An ordered monolayer of the carboxylic acid C5H10O2 (R-COOH → RCOO* + ½ H2, R = butyl) on bare (110)-oriented tantalum surface (5.21 molecules/nm², 2 per cell) was studied in r²SCAN+rVV10 on rev-vdW-DF2 geometries (remark: not checked against measurements), where its bare-substrate work function equals 5.02 eV.
An ordered monolayer of the phosphonic acid C4H11O3P (R-PO(OH)2 → RPO3* + H2, R = butyl) on bare Mo(110) (4.77 molecules per nm², 1 per cell) was studied in optB88-vdW on rev-vdW-DF2 geometries (remark: not checked against measurements; noisy by about 0.05 eV), where its bare-substrate work function equals 4.84 eV.
An ordered monolayer of the thiol C12H23F3S (R-SH → RS* + ½ H2, R = 12,12,12-trifluorododecyl) on bare Cu(100) (3.16 molecules per nm², 1 per cell) was studied in optB88-vdW on rev-vdW-DF2 geometries (remark: not checked against measurements; noisy by about 0.05 eV), where its bare-substrate work function equals 4.85 eV.
An ordered monolayer of the thiol C4H10S (R-SH → RS* + ½ H2, R = butyl) on bare (111)-oriented silver surface (3.97 molecules/nm², 2 per cell) was studied in BEEF-vdW on rev-vdW-DF2 geometries (remark: not checked against measurements), where its bare-substrate work function equals 4.67 eV.
An ordered monolayer of the phosphonic acid C8H19O3P (R-PO(OH)2 → RPO3* + H2, R = octyl) on unfunctionalized TiN(100) (4.48 molecules/nm², 2 per cell) was studied in optB88-vdW on rev-vdW-DF2 geometries (remark: not checked against measurements; noisy by about 0.05 eV), where its bare-substrate work function equals 3.18 eV.
Within optB88-vdW on rev-vdW-DF2 geometries, an ordered monolayer of the carboxylic acid C12H24O2 (R-COOH → RCOO* + ½ H2, R = undecyl) on bare Co(0001) (3.81 molecules per nm², 1 per cell) (remark: not checked against measurements; noisy by about 0.05 eV) is found to have a bare-substrate work function of 5.23 eV.
Within optB88-vdW on rev-vdW-DF2 geometries, an ordered monolayer of the alcohol C12H26O (R-OH → RO* + ½ H2, R = dodecyl) on bare (110)-oriented tungsten surface (4.72 molecules/nm², 1 per cell) (remark: not checked against measurements; noisy by about 0.05 eV) is found to have a bare-substrate work function of 5.07 eV.
An ordered monolayer of the phosphonic acid C8H19O3P (R-PO(OH)2 → RPO3* + H2, R = octyl) on bare (111)-oriented gold surface (3.43 molecules/nm², 1 per cell) was studied in optB88-vdW on rev-vdW-DF2 geometries (remark: not checked against measurements; noisy by about 0.05 eV; without the herringbone reconstruction), where its bare-substrate work function equals 5.49 eV.
Within optB88-vdW on rev-vdW-DF2 geometries, an ordered monolayer of the alcohol C4H10O (R-OH → RO* + ½ H2, R = butyl) on bare (0001)-oriented ruthenium surface (4.54 molecules/nm², 2 per cell) (remark: not checked against measurements; noisy by about 0.05 eV) is found to have a bare-substrate work function of 5.32 eV.
Within optB88-vdW on rev-vdW-DF2 geometries, an ordered monolayer of the thiol C12H26S (R-SH → RS* + ½ H2, R = dodecyl) on bare (111)-oriented platinum surface (3.75 molecules/nm², 1 per cell) (remark: not checked against measurements; noisy by about 0.05 eV) is found to have a bare-substrate work function of 5.98 eV.